tungsten disilicide (WSi₂) (No. 139), H hopping between interstitial positions, excluding tunneling effects, along an unspecified direction by r2SCAN + harmonic transition-state theory (remark: not checked against measurements) -> ratio of deuterium's diffusivity to hydrogen's (100 °C) 0.94, ratio of deuterium's diffusivity to hydrogen's (400 °C) 0.82, ratio of deuterium's diffusivity to hydrogen's (800 °C) 0.76